With DFT (r2SCAN), we obtain for Ru impurity in vanadium nitride (VN) (space group P-6m2, No. 187) (chemical-potential range limited by precipitation of the pure elements or by vacancies forming spontaneously, without other compounds as competing phases) (remark: this method missed its lab check; this route is in doubt) an activation energy for N-vacancy-mediated diffusion at equilibrium under V-rich conditions, referenced to the most stable site of 6.79 eV and an equilibrium activation energy for diffusion by the N vacancy mechanism, relative to its most stable site (N-rich limit) of 14.92 eV.